We ran rVV10 on Cd5HgS4Se2 (space group C2, no. 5) and found that its average electron effective mass is 0.18 m0.
When HfSn2S5Se (space group P3m1, no. 156) is calculated with r²SCAN+D3(BJ)+SOC, the average electron effective mass is 0.51 m0.